Calculated properties

compound & system & method & remark & log10 of the uptake rate on W(110) over that on SiO2 (150 °C) & log10 of the uptake rate on W(110) over that on SiO2 (250 °C) \\
\hline
pair of bare W(110) and, as its reference, amorphous SiO$_{2}$ with 4.1 OH/nm² & initial uptake of (cyclopentadienyl)tris(dimethylamido)hafnium after the inhibitor acetic acid (100 Pa; a layer with a one-molecule gap in each cell wherever it stays), precursor at 10 Pa & transition-state theory on r2SCAN+rVV10 (no better than guessing on published processes) & this method missed its lab check on sticking probabilities; first steps on ideal surfaces, not a film's selectivity; one patch of a glass that a learned potential made; the slab has a lower form; this approach missed its lab check on selectivity; uptake on SiO2 is rough; uptake on W(110) may be too low & -26.9 & -22.1 \\